Simulation summary

* OH-terminated α-cristobalite SiO2(101) with 4.9 single Si-OH groups per nm², band of the Hf-Cl stretch of Cl bonded to Hf (the higher in wavenumber of 2 such; one mode per cell) at the reacting site after the step Ge-O-H* + HfCl4 → Ge-O-HfCl3* + HCl (earlier: GeCl4 binds at O-H and loses Cl as HCl, then H2O replaces the grafted group's Cl with OH, releasing HCl (three times)), 1.6 nm² cell: r2SCAN+rVV10 (remark: such values missed their lab check in r2SCAN+rVV10; the product may have lower forms; less sure, as it couples to atoms that were held) ω_harm 397 cm^-1, harmonic frequency of the deuterated isotopologue (D replacing H) 396 cm^-1